DFT results

We ran HSE06+D3 on tetrafluoromethane phase II (at 1 GPa) and found that its distance from C to its farthest first-shell neighbor is 1.325 angstrom and its relative change in volume ΔV/V0 is -9.326 %.